Simulation summary

Compound & Space group & Method & Remark & Heat of formation [eV atom⁻¹] \\
\hline
NbYSe$_4$ & C2/c, #15 & DFT-LDA & doubtful: it includes the strain energy of another functional's geometry & -1.09 \\
Nb$_2$TiWC$_4$ & Pmm2, #25 & hybrid DFT (HSE06) & doubtful: it includes the strain energy of another functional's geometry & -0.18 \\